H2(ads) on Ir(111) at a preadsorbed hfac coverage of 2.5 nm⁻², 1.61 nm² cell, hfac: hexafluoroacetylacetonate / optB88-vdW//rev-vdW-DF2 (remark: the same calculation in rev-vdW-DF2 missed its lab check on clean surfaces; an adsorbed state may be short-lived; only a state on top of the layer, and a chemisorbed one may have been missed; it may split as it lands) / binding energy to the surface (negative if bound) -0.07 eV
O vacancy near the amorphous Al2O3/amorphous SiO2 interface, 0.5 Å into the amorphous SiO2 from interface 1, total charge +2, reaction: H in the O vacancy + H on a nearby anion → the vacancy + H2 / r2SCAN + transition-state theory with a kT/h prefactor (remark: one path at one site in one model; an end point may not be fully relaxed; not checked against measurements) / lg(kf/s⁻¹), ZPE-corrected, at 125 °C -3.8 / lg(kf/s⁻¹), ZPE-corrected, at 400 °C 3.3
Ta-O bond breaking by H3PO4(aq) in Ta2O5 modeled as a TaO(OH)2-OTaO(OH)2 cluster, no added explicit water, 1 mol L⁻¹ etchant, pathway initiated by coordination of the incoming group at the metal / ωB97M-V/SMD//B3LYP-D4 (remark: this method missed its lab check; the change with temperature is unreliable; the metal has fewer neighbors than in many solids, so may react far more easily than its film; the metal may hold too few waters; ωB97M-V's barriers on metals are below measured ones; forms with a further bridge, which can be much lower, were left out) / Gibbs free energy barrier at 80 °C (largest rise from the reactants or any preceding minimum) 66.3 kJ/mol / log10(k_Eyring/s⁻¹) per bond at 80 °C with 1 mol/L etchant 3.1 / Gibbs free energy barrier at 160 °C (largest rise from the reactants or any preceding minimum) 68.8 kJ/mol / log10(k_Eyring/s⁻¹) per bond at 160 °C with 1 mol/L etchant 4.7
initially bare Pd(111), after adsorbing 11.4 O per nm², 0.79 nm² cell / r2SCAN+rVV10 (remark: a rebuilt layer, which a real surface needn't reach; its electronic state is in doubt; r2SCAN+rVV10's magnetism here may be an artefact) / avg. Bader partial charge prior to modification, surface Pd binding 1 added O 0.00 e / post-modification mean Bader charge of surface Pd bound to 1 added O 0.23 e / starting mean length of the surviving Pd–Pd back bonds at surface Pd to which 1 added O will be bonded 2.751 Å / mean Pd–Pd back-bond length after modification, intact back bonds of surface Pd bonded to 1 added O 2.748 Å
gaseous SnCl2(thf), name: dichloro(tetrahydrofuran)tin / binary-encounter-Bethe (BEB) theory on Hartree-Fock orbitals with an ωB97M-V threshold (remark: this method missed its lab check) / maximum total electron-impact ionization cross section 21.0 Å²
indium zinc oxide (amorphous, 1 In per 3 Zn), Zn atom (bonded to 4 O; 3.27 Å from the defect) at an O vacancy (charge +2; the missing O was bonded to 4 Zn; nearest metals Zn at 1.8 Å, Zn at 1.9 Å, Zn at 2.0 Å, Zn at 2.1 Å and Zn at 3.0 Å) / LAK on r2SCAN geometries (remark: such values missed their lab check; a learned potential made the glass; the sign means little, as η is near 1) / QCC C_Q for Zn-67 -8.7 MHz
bare (-111) surface of monoclinic HfO2, O atom (in C4H9O; bonded to C, and to Hf of the surface) of reacted tBuOH (split into C4H9O (on Hf) and H (on O)), at a coverage of 0.76/nm² / r2SCAN on r2SCAN+rVV10 geometries (remark: other products may be lower) / Bader effective charge of oxygen in the ground state -1.23 e / Bader atomic charge q(O) in the core-hole final state, hole charge counted -0.72 e / number of electrons gained by the adsorbate on core-hole formation from Bader analysis, which overestimates the charge transfer 0.28
amorphous Ga2O3, O atom (bonded to 3 Ga at 1.86 to 1.89 Å), defect-free, quenched sample 7 / HSE06 on r2SCAN geometries (remark: such values missed their lab check; a learned potential made the glass) / C_Q (e²qQ/h) of ¹⁷O 5.47 MHz